According to PET-OMAD-S (machine-learned potential), AgCuGa2Se4 [I-4] (at 6 GPa) has a mean atomic volume of 21 Å³/atom. At the PBE level, 2H delafossite copper gallium oxide shows a minimum optical phonon frequency ω_min at the Γ point (imaginary modes negative) of 47.89 cm-1.